According to r2SCAN+D3(BJ)-ATM, O substituting for F (site 3 of 6) in a sheet of Nb2AgF12 (on 1 of 24 sublattice sites) has a substitution energy of 3.0 eV.
At the GGA-PBEsol level, Cr substituting for Ga (site 2 of 2) in β-Ga2Se3 (on 1 of 12 sublattice sites) shows a substitution energy of 1.6 eV.
At the DFT-LDA level, C substituting for As (site 3 of 5) in ordered In0.5Ga0.5P0.375As0.625 [Pm] (on 1 of 10 sublattice sites) (remark: doubtful: it includes the strain energy of another functional's geometry) shows a substitution energy of 2.7 eV.
According to MACE-MPA-0 (machine-learned potential), Sn substituting for Al in LaAg3Al [I4mm] (on 1 of 5 sublattice sites) has a substitution energy of -0.2 eV.